DFT results

With r²SCAN, we obtain for a neutral Nb-on-Mn antisite (Nb_Mn) (site 1 of 4) in intermetallic NbMn8Ru3 [P3m1, #156] (36-atom simulation cell) a mean outward shift of the defect site's first shell of neighbours of 0.082 Å and a largest shift of a host atom of 0.102 Å. With HISS+SOC, we obtain for a 2D slab of Mg2SeI2 [P-3m1, #164] (3 ML) a calculated smallest direct gap of 4.057 eV. With HSEsol, we obtain for the (11-20) surface of UBi2O6 [P-3m1] (3.9 Å film) an electron affinity of 3.1 eV. Calculations on FeCo2B [Pnma] with PBEsol+DMFT yield a largest lasting moment of a d shell in the paramagnet of 1.546 μB, a largest instantaneous moment of a d shell of 2.227 μB and a mass enhancement of the quasiparticles of 2.462. With r2SCAN+D3(BJ), we obtain for substitutional As on the S site (As_S) in Ga4TeSe2S [P3m1, #156] (1 out of 4) a calculated gap between filled and empty levels of 0.000 eV. With r²SCAN, we obtain for a sheet of HfSn2PtSe8 an ionization potential of 6.0 eV. With DFT-LDA, we obtain for Zr substituting for Hf in HfTiAsP [P-6m2] (1 in 8) (remark: doubtful: it includes the strain energy of another functional's geometry) a substitution energy of -0.2 eV. With GGA-PBEsol, we obtain for the (100) surface of intermetallic FeGaAl [I4mm, #107] (film thickness 12.1 Å) (remark: doubtful) a surface energy of 2.3 J/m².